First-principles data

| Compound | Symmetry | Method | net magnetization [Bohr magnetons per atom] |
|---|---|---|---|
| CuCl2 | C2/m | DFT (PBE) | 0.0 |
| zinc arsenide | I-42d | HSE06 hybrid DFT | 0.0 |